Calculated properties

| Crystal | Case | Method | Average Born effective charge of Ti [e] | Average Born effective charge of Zr [e] | Average Born effective charge of O [e] |
|---|---|---|---|---|---|
| m-phase ZrO2 (P21/c) with a titanium content of 12.5% of all cations | ε_xx = ε_yy = +2% referred to the polar phase's (001) plane, this phase's own lowest-energy orientation, one SQS realization, Zr28Ti4O64 | r2SCAN+rVV10 | 5.20 | 5.34 | -2.66 |